{"formula": "orthorhombic Mg2Pb3S3Se2", "sg": "#44", "case": "+1% isotropic strain within the (001) plane", "xc": "HSE06 hybrid DFT", "volume [Å³/atom]": 24.6}